Simulation summary

We ran detailed balance with unit sticking on r2SCAN+rVV10//rev-vdW-DF2 on Ir(211) with adsorbed CF₃CHO (remark: the same calculation in rev-vdW-DF2 missed its lab check on binding energies) and found that its log10 of the desorption rate constant in s⁻¹ (200 °C) is -5.0, its log10 of the desorption rate constant in s⁻¹ (300 °C) is -1.0 and its log10 of the desorption rate constant in s⁻¹ (400 °C) is 1.8.
We ran detailed balance with unit sticking on rev-vdW-DF2 on Al(dmap)(CH3)2 adsorbed on Ni(111) (dmap: 1-dimethylamino-2-propoxide) (remark: this method missed its lab check on binding energies) and found that its log10 of the desorption rate constant in s⁻¹ (200 °C) is 5.7, its log10 of the desorption rate constant in s⁻¹ (300 °C) is 7.8 and its log10 of the desorption rate constant in s⁻¹ (400 °C) is 9.2.
We ran detailed balance with unit sticking on r2SCAN+rVV10//rev-vdW-DF2 on Rh(cod)Cp adsorbed on Rh(111) (cod: 1,5-cyclooctadiene) (remark: the same calculation in rev-vdW-DF2 missed its lab check on binding energies; the slab's lower magnetic state isn't used) and found that its log10 of the desorption rate constant in s⁻¹ (200 °C) is -2.5, its log10 of the desorption rate constant in s⁻¹ (300 °C) is 1.0 and its log10 of the desorption rate constant in s⁻¹ (400 °C) is 3.5.
We ran detailed balance with unit sticking on r2SCAN+rVV10//rev-vdW-DF2 on cyclic C(CHCH₃)CHCHCHCH adsorbed on the Ru(101̄1) surface (remark: the same calculation in rev-vdW-DF2 missed its lab check on binding energies) and found that its log10 of the desorption rate constant in s⁻¹ (200 °C) is -28.8, its log10 of the desorption rate constant in s⁻¹ (300 °C) is -20.4 and its log10 of the desorption rate constant in s⁻¹ (400 °C) is -14.6.